single Rh atom adsorbed at an A-type, square-microfaceted step of Al(111)
functional: r²SCAN+rVV10
remark: the adatom is metastable, as it's lower once it enters or rearranges the surface
distance to the nearest Al atom (at the step's foot): 2.34 Å
magnitude of its Hirshfeld spin moment (at the step's foot): 0.00 μB